aqueous species Ru(C2H4N4)(OH)(H2O)4²⁺, octahedral, doublet, ligand bound by 1 ring N, protonated at ring N; ligand, in any protonation state: 3-amino-1,2,4-triazole by ωB97M-V/SMD//B3LYP-D4 with 12 explicit outer waters -> total IAO charge on the outer water molecules 0.56 e
aqueous species Cd(C6H5N3)(H2O)5²⁺, octahedral, singlet, ligand bound by 1 ring N, protonated at ring N; ligand, in any protonation state: benzotriazole by ωB97M-V/SMD//B3LYP-D4 with 12 explicit outer waters -> total IAO charge on the outer water molecules 0.54 e
[Bi(C6H5O7)(H2O)4] dissolved in water, capped trigonal prismatic, singlet, ligand bound by 1 alcohol O and 2 carboxyl O, protonated at carboxyl O; ligand, in any protonation state: citrate by ωB97M-V/SMD//B3LYP-D4 with 12 explicit outer waters -> total IAO charge on the outer water molecules 0.07 e
[WO2Cl2(OH)(H2O)]⁻ in aqueous solution, S = 0 state in an octahedral environment by ωB97M-V/SMD//B3LYP-D4 with 12 explicit outer waters -> total IAO charge on the outer water molecules -0.03 e
aqueous [TiO(C3H2O4)(H2O)3], octahedral, singlet, ligand bound by 2 carboxyl O; ligand, in any protonation state: malonate by ωB97M-V/SMD//B3LYP-D4 with 12 explicit outer waters -> total IAO charge on the outer water molecules 0.22 e
[SbCl3(H2O)] dissolved in water, four-coordinate seesaw, total spin 0 by ωB97M-V/SMD//B3LYP-D4 with 12 explicit outer waters -> total IAO charge on the outer water molecules 0.09 e
aqueous species Fe(C3H4N2)(OH)(H2O)4²⁺, octahedral, sextet, ligand bound by 1 ring N, protonated at ring N; ligand, in any protonation state: pyrazole by ωB97M-V/SMD//B3LYP-D4 with 12 explicit outer waters -> total IAO charge on the outer water molecules 0.58 e
aqueous [NbO(H3SiO4)(OH)2(H2O)2], octahedral, singlet, ligand bound by 1 O, protonated at O ×3; ligand, in any protonation state: silicate by ωB97M-V/SMD//B3LYP-D4 with 12 explicit outer waters -> total IAO charge on the outer water molecules 0.27 e
[Pb(NO3)2(H2O)2] dissolved in water, square pyramidal, singlet, ligand bound by 3 O; ligand, in any protonation state: nitrate by ωB97M-V/SMD//B3LYP-D4 with 12 explicit outer waters -> total IAO charge on the outer water molecules 0.11 e
aqueous species LaF2(H2O)6⁺, dodecahedral, S = 0 by ωB97M-V/SMD//B3LYP-D4 with 12 explicit outer waters -> total IAO charge on the outer water molecules 0.20 e
[Ru(C6H15NO3)(H2O)3]³⁺(aq), octahedral, doublet, ligand bound by 2 alcohol OH and 1 amine N, protonated at alcohol O and coordinated alcohol O ×2; ligand, in any protonation state: triethanolamine by ωB97M-V/SMD//B3LYP-D4 with 12 explicit outer waters -> total IAO charge on the outer water molecules 0.72 e
[NbO(H3SiO4)(OH)3(H2O)]⁻ in aqueous solution, octahedral, singlet, ligand bound by 1 O, protonated at O ×3; ligand, in any protonation state: silicate by ωB97M-V/SMD//B3LYP-D4 with 12 explicit outer waters -> total IAO charge on the outer water molecules -0.13 e
[MoO2(C2H4NO2)(OH)(H2O)] dissolved in water, octahedral, singlet, ligand bound by 1 O on N and 1 carbonyl O, protonated at amide N; ligand, in any protonation state: acetohydroxamate by ωB97M-V/SMD//B3LYP-D4 with 12 explicit outer waters -> total IAO charge on the outer water molecules 0.12 e
[As(C2O4)(OH)(H2O)] dissolved in water, seesaw, singlet, ligand bound by 2 carboxyl O; ligand, in any protonation state: oxalate by ωB97M-V/SMD//B3LYP-D4 with 12 explicit outer waters -> total IAO charge on the outer water molecules 0.06 e
GaCl5²⁻ (aq), trigonal bipyramidal, spin multiplicity 1 by ωB97M-V/SMD//B3LYP-D4 with 12 explicit outer waters (remark: a species often fell apart among outer waters) -> total IAO charge on the outer water molecules -0.38 e
[Ru(HO2)3(H2O)3] dissolved in water, octahedral, doublet, ligand bound by 3 O, protonated at O ×3; ligand, in any protonation state: peroxide by ωB97M-V/SMD//B3LYP-D4 with 12 explicit outer waters -> total IAO charge on the outer water molecules 0.01 e